First-principles data

rev-vdW-DF2 run on Ti3VSi8 (C222) finished: D(E) averaged from about 0.4 eV below to about 0.4 eV above EF = 0.315 states/eV per atom
DFT (PBEsol) run on L10 PdZn (P4/mmm) finished: D(E) averaged from about 0.4 eV below to about 0.4 eV above EF = 0.234 states/eV per atom
PBE+D3(BJ) run on InGaSe2 (P-3m1) finished: formation energy per atom = -0.49 eV/atom
DFT (PBE) run on WMoS4 (Pmma), ultrathin sheet, 2-layer-thick film finished: electron affinity = 4.18 eV
WC run on InGaNAs (R3m), (11-20) surface plane, 5.7 Å slab finished: E_vac − E_VBM = 4.98 eV
DFT (PBE) run on orthorhombic MgGeN2 (Pna21), (010) surface plane, 16.6 Å slab finished: average nearest-neighbor distance ⟨dNN⟩ = 1.907 Å, slab thickness d between the centres of the outermost atoms = 15.29 Å, smallest interatomic separation = 1.758 Å
PW91 run on Al3As2Sb (Imm2), (010) surface plane, 18.8 Å slab (remark: doubtful: it includes the strain energy of another functional's geometry) finished: surface energy = 0.71 J m⁻²
r2SCAN meta-GGA run on Pt2Mo-type VNi2 (Immm), (001) surface, 14.8 Å film finished: D(E) averaged from about 0.2 eV below to about 0.2 eV above EF = 1.016 states/eV per atom
DFT (PBE) run on ZnSiN2 (P3m1), (11-20) surface plane, 7.7 Å slab finished: electron affinity = 4.15 eV
PBE+D3(BJ) run on alpha-quartz GeO2, Vac_Ge⁰, 27-atom simulation cell finished: net spin magnetic moment per cell = 4 μB, highest spin magnetic moment among all atomic sites = 0.824 μB
RPBE run on Ti4CN (I-4m2) finished: D(E) averaged from about 0.2 eV below to about 0.2 eV above EF = 0.517 states/eV per atom
HSE06 hybrid DFT run on zinc-blende GaP (F-43m), neutral P vacancy, 32-atom cell finished: calculated maximum gap around the Fermi energy = 1.522 eV, calculated gap between the highest occupied and lowest unoccupied levels = 0.000 eV [expt.: undoped GaP (F-43m): band gap = 2.24 eV (300 K)]